InSiS (space group R-3m) by r2SCAN+rVV10 => heat of formation -0.44 eV atom⁻¹
RuP (space group P21/c) by r2SCAN meta-GGA => heat of formation -0.63 eV atom⁻¹